Simulation summary

bixbyite dysprosium(III) oxide, Pb-for-Dy substitution, at the 8a Wyckoff position with 6 O nearest neighbours, average distance 2.28 Å / HSE06 / shortest Pb–O bond length, q = +1 2.18 Å / off-center distance of the Pb dopant, charge state +1 0.00 Å / shortest Pb–O bond length, q = -1 2.47 Å / off-center distance of the Pb dopant, charge state -1 0.00 Å
ordered Mg₀.₅Zn₀.₅O (Pmc2₁, orthorhombic), Pb-for-Mg substitution, ordered alloy / r2SCAN / shortest Pb–O bond length, q = +2 2.06 Å / off-center distance of the Pb dopant, charge state +2 0.07 Å / shortest Pb–O bond length, q = 0 2.28 Å / off-center distance of the Pb dopant, charge state 0 0.17 Å
rhombohedral barium titanium oxide, Pb-for-Ti substitution / r2SCAN (remark: this charge state isn't settled) / shortest Pb–O bond length, q = +1 2.12 Å / off-center distance of the Pb dopant, charge state +1 0.11 Å